- LiMnPd<sub>2</sub> (space group Fm-3m, No. 225): r2SCAN (remark: the magnetic order is undecided) net moment 1.16 μB per atom